{"compound": "Hf2MoPt", "space_group": "Fm-3m", "system": "Ag substituting for Pt, 1 in 8", "method": "r2SCAN", "density of states within about 0.4 eV of the Fermi level [states/eV per atom]": 0.421}
{"compound": "Ge₅Se₆", "space_group": "C2/m", "system": "neutral germanium vacancy defect (site 3 of 3), 33-atom cell", "method": "SG4", "density of states within about 0.4 eV of the Fermi level [states/eV per atom]": 0.438}
{"compound": "HfZrInAl", "space_group": "P4mm", "system": "cadmium-for-indium substitution, 1 in 8", "method": "HSE03", "density of states within about 0.4 eV of the Fermi level [states/eV per atom]": 0.576}
{"compound": "Ta2Nb4As3P3", "space_group": "Cm", "method": "PBEsol", "density of states within about 0.4 eV of the Fermi level [states/eV per atom]": 0.247}
{"compound": "PuH₃ (plutonium trihydride)", "space_group": "P6₃/mmc", "method": "MS1", "remark": "not the ground state", "density of states within about 0.4 eV of the Fermi level [states/eV per atom]": 1.156, "spin polarisation near the Fermi level [%]": 98.10, "largest spin moment on one atom [μB]": 4.899}
{"compound": "GaBAsSb", "space_group": "Pmm2", "system": "neutral Sb-on-Ga antisite, 32-atom cell", "method": "GAM", "density of states within about 0.4 eV of the Fermi level [states/eV per atom]": 0.177}
{"compound": "NiAg₈In₅", "space_group": "Amm2", "system": "zinc-for-indium substitution (site 2 of 5), 20% Zn", "method": "mBEEF", "density of states within about 0.4 eV of the Fermi level [states/eV per atom]": 0.319}
{"compound": "Ba₂MoCrO₆", "space_group": "Fm3̄m", "system": "aluminum-for-molybdenum substitution, 1 in 4", "method": "GAM", "density of states within about 0.4 eV of the Fermi level [states/eV per atom]": 0.167, "spin polarisation near the Fermi level [%]": -16.74, "net spin moment of the cell [μB]": 11.34, "largest spin moment on one atom [μB]": 2.810}
{"compound": "Cu₂Cr₃SbSe₈", "space_group": "R3̄m", "system": "neutral oxygen in an interstitial position, 28-atom cell", "method": "LDA", "density of states within about 0.4 eV of the Fermi level [states/eV per atom]": 0.343, "spin polarisation near the Fermi level [%]": 41.87, "net spin moment of the cell [μB]": 16.17, "largest spin moment on one atom [μB]": 3.100}
{"compound": "BaPt4B4", "space_group": "I4/m", "system": "C substituting for B, 1 in 12", "method": "HLE17", "density of states within about 0.4 eV of the Fermi level [states/eV per atom]": 0.278}
{"compound": "Fe2Pt2PdNi3", "space_group": "P4mm", "system": "neutral Ni-on-Pt antisite, 32-atom cell", "method": "r2SCAN", "density of states within about 0.4 eV of the Fermi level [states/eV per atom]": 0.668, "spin polarisation near the Fermi level [%]": -54.38, "net spin moment of the cell [μB]": 40.35, "largest spin moment on one atom [μB]": 3.458}
{"compound": "layered perovskite Sr₂VO₄", "system": "ruthenium-for-vanadium substitution, 1 in 5", "method": "r2SCAN+rVV10", "remark": "doubtful", "density of states within about 0.4 eV of the Fermi level [states/eV per atom]": 0.213, "spin polarisation near the Fermi level [%]": 93.59, "net spin moment of the cell [μB]": 2, "largest spin moment on one atom [μB]": 0.626}
{"compound": "Ca₂AuGe₂", "space_group": "C2/m", "method": "r2SCAN+SOC", "density of states within about 0.4 eV of the Fermi level [states/eV per atom]": 0.279}
{"compound": "La₅CoAu₂", "space_group": "Pbam", "method": "r2SCAN+rVV10", "density of states within about 0.4 eV of the Fermi level [states/eV per atom]": 0.970}
{"compound": "Ta₃W₃Mo", "space_group": "R3m", "system": "vanadium-for-molybdenum substitution, 1 in 4", "method": "HSE06", "density of states within about 0.4 eV of the Fermi level [states/eV per atom]": 0.574}
{"compound": "NpNi2", "space_group": "C2/m", "method": "PBEsol", "density of states within about 0.4 eV of the Fermi level [states/eV per atom]": 1.954, "largest spin moment on one atom [μB]": 2.958}